Bi on the Ge site (Bi_{Ge}) in orthorhombic Sr3GeO [Imma] (1 in 8) was studied in r²SCAN+D3(BJ), where its substitutional energy equals -0.54 eV.

Within r²SCAN+rVV10, Au on the Mg site (Au_{Mg}) in monoclinic magnesium sesquicarbide [C2/m] (1 in 16) is found to have a substitutional energy of 3.55 eV.

Within r²SCAN+rVV10, Zn on the Ga site (Zn_{Ga}) in tetragonal Ga2Cu2NiPdZr2 [P-4m2] (1 in 8) is found to have a substitutional energy of 0.58 eV.

Within r²SCAN+rVV10, Na substituting for Ca in CaIrInGa2Al [Pmma] (1 in 4) is found to have a substitutional energy of 1.41 eV.

As on the Te site (As_{Te}) in a sheet of Hf2S3Te (1 in 6) was studied in r²SCAN+SOC (remark: doubtful: it includes the strain energy of another functional's geometry), where its substitutional energy equals 1.15 eV.

Within rev-vdW-DF2, Ge substituting for C (site 3 of 3) in Ta6C3N [R3] (1 in 12) (remark: doubtful: it includes the strain energy of another functional's geometry) is found to have a substitutional energy of 4.79 eV.

Sb substituting for As in IrAsTe [P213] (1 in 8) was studied in PBEsol, where its substitutional energy equals 0.35 eV.

Ge on the Al site (Ge_{Al}) in monoclinic Al4Au8Ca [C2/m] (1 in 8) was studied in MS1 (remark: doubtful: it includes the strain energy of another functional's geometry), where its substitutional energy equals 1.36 eV.

Ru substituting for Ti in tetragonal SrTiO3 [I4/mcm] (1 in 8) was studied in r²SCAN+D3(BJ)-ATM, where its substitutional energy equals 7.08 eV.

Co on the Ni site (Co_{Ni}) (next to 4 Mo and 8 Pt) in monoclinic Ni3Pt4Mo [C2/m] (1 in 12) was studied in SevenNet-l3i5 (machine-learned potential), where its substitutional energy equals 0.39 eV.

Cl on the F site (Cl_{F}) (2-fold site) in monoclinic Zn2SiF8 [C2/m] (1 in 24) was studied in HSE06 (remark: doubtful: it includes the strain energy of another functional's geometry), where its substitutional energy equals 2.49 eV.

P on the S site (P_{S}) (next to 2 Cr) in orthorhombic CrLaS3 [Pnma] (1 in 24) was studied in WC (remark: doubtful: it includes the strain energy of another functional's geometry), where its substitutional energy equals 1.90 eV.

Sc on the Zr site (Sc_{Zr}) in tetragonal Pt3ZrMg2 [P4/mmm] (1 in 4) was studied in mBEEF, where its substitutional energy equals -0.40 eV.

Within PBEsol, Y on the Sc site (Y_{Sc}) in orthorhombic AlGaScN3 [Cmc2_1] (1 in 4) is found to have a substitutional energy of 0.77 eV.

Al on the vanadium site (Al_{V}) in A15 AuV3 (1 in 24) was studied in r2SCAN, where its substitutional energy equals -0.68 eV.

Within HSE06, Sn on the Pb site (Sn_{Pb}) (8-fold site) in antiferroelectric lead zirconate (1 in 8) is found to have a substitutional energy of 0.20 eV.

Ge substituting for O in rock-salt BaO [Fm-3m] (1 in 27) was studied in PBEsol+D3(BJ) (remark: doubtful: it includes the strain energy of another functional's geometry), where its substitutional energy equals 8.02 eV.

Within optB86b-vdW, S on the O site (S_{O}) (next to 1 Lu and 2 Ta) in monoclinic lutetium tantalate [C2/m] (1 in 24) (remark: doubtful: it includes the strain energy of another functional's geometry) is found to have a substitutional energy of 4.07 eV.

Within MACE-MPA-0 (machine-learned potential), S on the N site (S_{N}) in tetragonal HfZnN2 [I-42d] (1 in 16) is found to have a substitutional energy of 0.39 eV.

I on the Te site (I_{Te}) (site 1 of 4) in triclinic GaAuTe2 [P1] (1 in 12) was studied in optPBE-vdW (remark: doubtful), where its substitutional energy equals -0.15 eV.

Within PET-MAD-S 1.6 (machine-learned potential), Ca substituting for Y (6-fold site) in YNi3Ga2 [P6/mmm] (1 in 6) is found to have a substitutional energy of 0.45 eV.

Within r2SCAN, As on the Ge site (As_{Ge}) (next to 4 Ir and 2 Pt) in monoclinic PtIr3Ge4 [Pm] (1 in 16) is found to have a substitutional energy of 0.08 eV.

Al substituting for Mg in ScGaMgO4 [R3m] (1 in 4) was studied in PBEsol, where its substitutional energy equals 0.19 eV.

Within HSE06, Hf on the Al site (Hf_{Al}) in C54 Al2Ru (1 in 16) (remark: doubtful: it includes the strain energy of another functional's geometry) is found to have a substitutional energy of 1.82 eV.